DFT results

With HSE06, we obtain for a Co atom occupying a Ga lattice site (CoGa) in indium gallium zinc oxide (P2/m) (Ga and Zn ordered in rows, charge 0, spin 2, about Cs symmetry, nucleus: Co with 5 O at 1.87 to 2.16 Å, part of the defect and with the most spin) a Voronoi spin population of the atom of 3.174 electrons, an integrated p spin density inside the atomic PAW sphere of 0.043 electrons and an integrated d spin density inside the atomic PAW sphere of 3.092 electrons.
Calculations on one CO molecule in bond-switching model of amorphous SiO₂ at normal density (at the minimum-energy site of one simulation cell, centre 2.78 Å from the closest atom of the guest-free glass, closest contact C···O = 2.89 Å) with PBE0-D3(BJ) on r2SCAN+rVV10 geometries (remark: not checked against measurements; the glass is a bond-switching model) yield an E_sol (vs. free gas, < 0 if bound) of -0.29 eV.